Calculated properties

| crystal | space group | case | theory | remark | result |
|---|---|---|---|---|---|
| amorphous Ga-Zn oxide (Ga:Zn = 1:2) | - | hydroxyl's H at interstitial H (charge -1; with two electrons trapped on metals) | LAK on r2SCAN geometries | such values missed their lab check, which had only other elements; a learned potential made the glass; some sites may ionize in a larger cell; some sites aren't minima in HSE06; most sites include a lasting rearrangement of the glass; most sites are probably less stable than at charge +1 | arithmetic mean of the ²H C_Q magnitudes at 32 sites 0.238 MHz; smallest absolute ²H quadrupole coupling constant C_Q among 32 sites 0.112 MHz; ²H nuclear quadrupole coupling constant C_Q (absolute value, maximum over 32 sites) 0.303 MHz; standard deviation (1σ) of the magnitude of the ²H quadrupolar coupling constant C_Q over 32 sites 0.059 MHz; ²H quadrupole coupling constant magnitude C_Q averaged over the 3 sites where the parent O is coordinated by 2 Ga 0.214 MHz; mean abs(C_Q) for ²H over the 5 sites whose O is coordinated to 1 Ga + 1 Zn 0.255 MHz |
| AlP (F-43m) with Zn on 6.25% of the Al sites (1.5×10²¹ cm⁻³) | - | periodic array of neutral dopants, at the undoped r2SCAN lattice, no spin-orbit coupling | HSE06 on r2SCAN geometries | this method missed its lab check | hole optical effective mass 0.628 m0; unscreened plasma energy ħω_p 1.83 eV |
| beta-Si3N4 | P63/m | P on Si's site next to P on Si's site, net spin 1 μB at charge +1 and 0 μB at charge 0, in a metastable form at charge 0 | HISS | one charge is never the lowest (negative U); this method missed its lab check | ε(+/0) − Ev 3.52 eV; Ec − ε(+/0) 3.11 eV |
| amorphous phase of InGaZnO4 (270 K/ps quench) | - | O atom (bonded to 2 In and 2 Zn; 3.06 Å from the defect) at an O vacancy with one H 2.7 Å away (charge -1; as H on metal; the missing O was bonded to 1 In, 1 Ga and 1 Zn; the metals nearest to the vacant site are In at 1.3 Å, Ga at 1.6 Å, Zn at 2.7 Å, In at 3.1 Å and Ga at 3.4 Å) | HSE06 on r2SCAN geometries | such values missed their lab check; a learned potential made the glass; metals trap two of the electrons, and in HSE06 such forms are almost never as stable as charge +1; the sign means little, as η is near 1 | ¹⁷O NMR quadrupolar coupling parameter C_Q 2.06 MHz |
| single Pt_Si substitutional defect in the first atomic layer of tetragonal MoSi2(110) with mixed Mo/Si termination | - | - | BEEF-vdW on rescaled rev-vdW-DF2 geometries | the same calculation in rev-vdW-DF2 missed its lab check on pure metals | substitution energy of Pt for Si relative to bulk Pt and bulk Si -0.59 eV; segregation energy E_seg with respect to the same type of site at a depth of 4.5 Å (negative if this site is favoured) -2.96 eV |
| single Sr atom on a suspended 1T-PtSe2 monolayer containing a single Pt vacancy | - | adsorbed from above | r2SCAN+rVV10 | this method missed its lab check; the atom pulls one of the sheet's from its place | z coordinate relative to the sheet's mid-plane 2.69 Å |
| H-terminated Ge(110) (one H per surface Ge atom) | - | etch step (*Ge)(*GeH)2Ge• + CF3I(g) → (*Ge)(*GeH)2GeI + CF3(g) (the dangling bond taking I from CF3I), computational cell spanning 1.36 nm² in the surface plane | RPBE//r2SCAN+rVV10 | r2SCAN+rVV10 missed its lab check on barriers; no saddle was found; semilocal DFT tends to lower or remove radicals' barriers; the barrier from the intact adsorbed state is unknown | largest forward energy span between any two states of the reaction profile, including desorption 0.09 eV |
| cubic InP | F-43m | Cd-P pair (Cd_In–P_In), energetically preferred configuration in each charge state | DFT-HSE06 | - | change in defect formation energy at -1.5% volumetric strain under hydrostatic deformation, charge state 0 -80 meV; change in defect formation energy at +1.5% volumetric strain under hydrostatic deformation, charge state 0 72 meV; formation energy relative to the unstrained crystal at -2% biaxial strain in the (001) plane, most stable orientation, defect charge 0 -136 meV; formation energy relative to the unstrained crystal at +2% biaxial strain in the (001) plane, most stable orientation, defect charge 0 53 meV; formation energy at -1% strain under [110] uniaxial stress relative to the unstrained crystal, charge state 0, energetically most favourable orientation -57 meV; formation energy at +1% strain under [110] uniaxial stress relative to the unstrained crystal, charge state 0, energetically most favourable orientation -13 meV |
| gallium dangling bond back-bonded to three nitrogen atoms near the interface of Al2SiO5 with the (0001) surface of GaN | - | 0.9 Å into the GaN from interface 1, the Ga face, (0001), of GaN against Al2SiO5, total charge 0, reaction: Ga-H → bare Ga + H on a nearby anion | r2SCAN + transition-state theory with a kT/h prefactor | one path at one site in one model; not checked against measurements | common logarithm of the forward rate coefficient in s⁻¹, with zero-point correction, at 125 °C -12.3; common logarithm of the forward rate coefficient in s⁻¹, with zero-point correction, at 400 °C -1.8 |
| ZrS2 monolayer supported on a polar α-In2Se3-like In2Te3 monolayer | - | 2×2 ZrS2 on the tetrahedral side of a √3×√3 polar layer strained to match, 30° twist, P toward ZrS2 | optB86b-vdW | not checked against measurements; rough, as the gap is nearly or fully closed | electrostatic potential jump across the slab, top minus bottom vacuum -0.034 V |
| H3O⁺-assisted cleavage of the Si–N bond of Si(NH2)2(OH)-NH2 (a Si3N4 model cluster) by H3PO4 in water | - | microsolvated by 3 additional H2O, c(preassociated etchant) = 1 mol/L, associative path | ωB97M-V/C-PCM//B3LYP-D4 | this method missed its lab check; the change with temperature is unreliable; ωB97M-V's Si-N barriers are far below those from measured etch rates | log10 of the pseudo-first-order Eyring rate constant per bond in s⁻¹ at 80 °C and 1 mol/L preassociated etchant 6.5; log10 of the pseudo-first-order Eyring rate constant per bond in s⁻¹ at 160 °C and 1 mol/L preassociated etchant 7.6 |
| dangling bond on a Ga atom bonded to three N, with F added, near the interface of Si3N4 on GaN(1-100) | - | 0.6 Å deep in GaN, measured from interface 1 | DFT-r2SCAN | one site in one model; the site was built around H, so may be tight; a lower structure may be missing; the passivant also bonds to other atoms; not checked against measurements | binding energy of F relative to a free F atom (positive if bound), charge state 0 before and after binding 5.23 eV; F binding energy relative to the gas-phase atom (positive when bound, EF midway between the VBM and CBM of GaN) 3.96 eV; binding energy relative to an isolated F atom with the Fermi level at the conduction band minimum of GaN (positive = bound) 5.15 eV |
| Bi at an W site in a-W64B20N16 | - | arithmetic mean over sites | RPBE on r2SCAN geometries | not checked against measurements; a learned potential made the glass | formation energy of the substitutional atom, bulk Bi and W references 4.14 eV |
| cubic In2O3 | - | N-vacancy pair (N_O–V_In), 6-fold O-coordinated In site, mean distance 2.19 Å, total magnetic moment 1 μB for q = +3 and 0 μB for q = +2 | DFT-r2SCAN | it has rearranged away from the named sites; one charge is never the lowest (negative U); the same atoms are lower as another defect; one charge would lose its carrier to a band | ΔQ in the one-dimensional configuration coordinate diagram (+3/+2) 2.07 amu^½ Å; maximum displacement of any atom between the q = +3 and q = +2 geometries 0.11 Å |
| the product complex of the gas-phase ligand exchange Pt(MeCp)(CH3)3 + SiCl4 → Pt(MeCp)(CH3)2Cl + SiCl3CH3 | - | singlet | r2SCAN-D4//ωB97X-D3(BJ) | not checked against measurements | enthalpy change from the free reactants at 298 K -29.0 kJ mol⁻¹ |
| a-InGaZnO (In:Ga:Zn = 5:1:6) | - | Zn atom (bonded to 5 O; 3.60 Å from the defect) at an O vacancy holding two H (charge 0; as two H on metals; the missing O was bonded to 1 In and 2 Zn; nearest metals Zn at 1.9 Å, In at 2.1 Å, Zn at 2.1 Å, Zn at 2.8 Å and Zn at 3.0 Å) | DFT-r2SCAN | not checked against measurements; a learned potential made the glass; includes a lasting rearrangement of the glass; with the core hole its sign may differ | Zn 1s binding energy shift in the initial-state approximation, relative to the Zn mean in the pristine film 0.01 eV; change in the atom's initial-state Zn 1s binding energy on introducing the defect 0.02 eV |
| GaAs(110), with one OH on each top Ga and one H on each top As | - | reaction O-H* + SiH3(NiPr2) → O-SiH3* + HNiPr2 (first ligand exchange), 1.35 nm² cell | ωB97M-V//r2SCAN+rVV10 | r2SCAN+rVV10 missed its lab check on barriers | barrier height referenced to the adsorbed state 0.82 eV; saddle-point energy relative to the separated reactants 0.12 eV; Ea,rev (from adsorbed products) 1.46 eV; maximum uphill energy along the full pathway through desorption, from any state to any later one 0.82 eV |
| Al(CH3CH(CH2)CH3)3Cl adsorbed on Al/Cu-terminated η2-CuAl(001) (axes b < c < a) | - | - | rev-vdW-DF2 | - | minimum adsorbate–surface C–Al distance 2.51 Å; minimum adsorbate–surface Cl–Al distance 2.31 Å; maximum Al-C bond length within the adsorbate 2.05 Å; longest intra-adsorbate C-C bond length 1.54 Å; d_Al–Cl of the adsorbed species 2.40 Å |
| zinc-blende GaP | F-43m | Rh replacing Ga, total spin moment of 2 μB in the 0 charge state and 3 μB in the -1 charge state, with a metastable structure in the 0 charge state | DFT-HSE06 | from an extrapolated curve; such barriers missed their lab check, and real ones can be far lower | classical thermal barrier for electron capture from the 1D configuration-coordinate model, starting charge state 0 2.01 eV; ΔEb for hole capture, q = -1 (classical, from potential energy curves along the configuration coordinate) 0.85 eV |
| initially bare cubic TaN(100), then modified (N replaced by O: 5.2 per nm²) | - | recoil ejection of N from the surface, kick along the outward normal to the N atom, which has 4 N-Ta bonds to the surface and lies 2.38 Å below the highest atom, 0.77 nm² cell at 0 K | r2SCAN molecular dynamics | not checked against measurements; r2SCAN probably overstates the slab's magnetism; it probably has to squeeze past another atom; a weaker kick sends it skimming sideways, and might free it in the end; from the kinematics of one elastic head-on hit from behind, so not a sputtering threshold | minimum He ion energy needed to transfer the threshold recoil energy 15.7 eV; minimum Ne ion energy needed to transfer the threshold recoil energy 11.2 eV; minimum Ar ion energy needed to transfer the threshold recoil energy 14.1 eV; minimum Kr ion energy needed to transfer the threshold recoil energy 22.1 eV; minimum Xe ion energy needed to transfer the threshold recoil energy 31.2 eV; threshold incident electron energy Eth for knock-on ejection 65.2 keV |
| layered hexagonal (held flat) AlN with Zn on 8.33% of the cation sites and Ti on 8.33% of the cation sites | - | clamped to the wurtzite phase's (0001) plane at 0% biaxial strain, one quasi-random Al40Zn4Ti4N48 cell | DFT (LDA) | not checked against measurements | a-axis length 3.119 Å; cell length c 4.411 Å |
| monoclinic HfO2 | P21/c | Be replacing Hf, defect charge of 0 | DFT-r2SCAN | such values missed their lab check, which had only other elements; metastable, as the same atoms form a lower defect; the frozen core may make Hf's shifts 10 to 20% too large | initial-state Hf 4f core-level shift ΔEB with respect to the perfect crystal for the atom at 3.1 Å from the defect centre -0.05 eV; initial-state Hf 4f core-level shift ΔEB with respect to the perfect crystal for the atom at 3.2 Å from the defect centre 0.26 eV; initial-state Hf 4f core-level shift ΔEB with respect to the perfect crystal for the atom at 3.5 Å from the defect centre -0.03 eV; initial-state Hf 4f BE shift vs. pristine bulk (one atom at 3.6 Å from the defect center, lower-valued of 2 distinct environments there) -0.07 eV; Hf 4f BE shift vs. defect-free bulk in the initial-state approximation (single atom 3.6 Å from the defect centre, higher-valued of 2 environments at this distance) 0.01 eV |
| aqueous oxidation of the Ge-Ge bond of Ge(OGeH3)3-GeH3 (a cluster model of germanium under its native oxide) by peracetic acid | - | reactants plus 3 explicit H2O, etchant conc. 1 M, multistep oxidative route | ωB97M-V/SMD//B3LYP-D4 | this method missed its lab check; a structure keeps a stray imaginary mode; the vibrations don't confirm a saddle | first transition-state Gibbs energy referenced to infinitely separated reactants (germanium–oxygen bond formation and 2 hydrogen transfers, 25 °C) 74.8 kJ mol⁻¹ |
| surface reaction SiBr* + H* → HBr* + Si* on the Si-terminated Mo5Si3(110) surface | - | - | rev-vdW-DF2 | this method missed its lab check | ETS − EIS, with the reactants adsorbed separately as the initial state 1.87 eV |
| lateral B diffusion within the coincidence-lattice interface of Rh(111) on N-terminated TiN(111) | - | 16:13 surface unit cells, twist angle 13.9°, in-plane strain in TiN of -0.4% and -0.4% | RPBE | the same calculation in r2SCAN missed its lab check; an idealized interface | Q ∥ [-101] (incl. any defect formation) 1.12 eV; Q ∥ [1-21] (incl. any defect formation) 1.12 eV; activation energy in the easiest direction minus the bulk value -0.92 eV; Qgb,min − Q_bulk + E_seg -1.10 eV |
| HCHO(ads) → HCO(ads) + H(ads) on acetylacetonate-covered Ru(0001) (2.5 ligands/nm²) | - | 1.59 nm² cell, acac: acetylacetonate | harmonic transition-state theory on r2SCAN+rVV10//rev-vdW-DF2 | the same calculation in rev-vdW-DF2 missed its lab check on clean surfaces' barriers; an adsorbed state may be short-lived | log10 kb (s⁻¹ per site, unit coverages) at 300 °C 4.8 |
| cleavage of the Ge-H bond in Ge(GeH3)3-H (Ge cluster model) by aqueous NH2O⁻ | - | 3 more waters included explicitly, 1 mol dm⁻³ etchant, proceeds directly with no adduct | PBE0-D3(BJ)/SMD//B3LYP-D4 | this method missed its lab check; ωB97M-V's barriers for Ge and SiGe are far above those from measured etch rates | Gibbs free energy barrier at 25 °C (largest rise from the reactants or any preceding minimum) 121.6 kJ mol⁻¹; log₁₀(k_TST/s⁻¹) per bond (25 °C, [etchant] = 1 M) -8.5 |
| a single Cl adatom on Au(100) | - | - | r2SCAN+rVV10 | not checked against measurements | Ead, free-atom reference (negative for exothermic adsorption) -2.877 eV |
| bare TiN(100) surface | - | one impact of a neutral 25 eV F atom, at normal incidence, trajectory 1.08 Å from the outermost N and 1.12 Å from Ti lying 0.2 Å below the top, 0 K substrate, depths referenced to the uppermost host atom, positive downward, negative above it | r2SCAN molecular dynamics | one trajectory, not a mean | projectile kinetic energy at 0.5 fs 27.99 eV; projectile kinetic energy at 4.3 fs 28.56 eV; projectile kinetic energy at 8 fs 27.71 eV; projectile kinetic energy at 11.9 fs 19.62 eV; projectile kinetic energy at 14.8 fs 9.42 eV; projectile kinetic energy at 18.8 fs 7.03 eV |
| gaseous ZrI2 | - | name: zirconium diiodide | G0W0@ωB97X-D3(BJ)//ωB97X-D3(BJ) | not checked against measurements | negative of the energy of occupied level 1 relative to vacuum, counted from the highest, degenerate levels grouped 7.6 eV; negative of the energy of occupied level 2 relative to vacuum, counted from the highest, degenerate levels grouped 7.9 eV; negative of the energy of occupied level 3 relative to vacuum, counted from the highest, degenerate levels grouped 10.0 eV; negative of the energy of occupied level 4 relative to vacuum, counted from the highest, degenerate levels grouped 10.2 eV; negative of the energy of occupied level 5 relative to vacuum, counted from the highest, degenerate levels grouped 10.4 eV; negative of the energy of occupied level 6 relative to vacuum, counted from the highest, degenerate levels grouped 11.6 eV |
| 2H-AlN | - | Zr-vacancy pair (Zr_Al–V_N), charge +1, spin 1/2, about Cs symmetry, nucleus: Zr with 4 N at 2.04 to 2.79 Å, part of the defect and with the most spin | DD-PBE0 on HSE06 geometries | - | site spin magnetisation (Voronoi-cell integration) 0.455 electrons |
| Ga-doped wurtzite CdS (P6₃mc) with Ga on 1.39% of the Cd sites (2.8×10²⁰ cm⁻³) | - | non-SOC calculation, ordered array of charge-neutral dopants, undoped r2SCAN+rVV10 cell parameters | DFT-r2SCAN | not checked against measurements | dopant-induced energy shift of the lowest-lying state split from the valence-band edge -0.259 eV; VBM spectral weight (lowest split component) 9 %; valence band edge shift due to doping (second split component from the bottom) -0.002 eV; spectral weight carried by the second-lowest component of the split valence band maximum 89 % |